* Mg2 S2 Se1 Zn1 (Cmc21, No. 36): DFT-r2SCAN bulk modulus K 61 GPa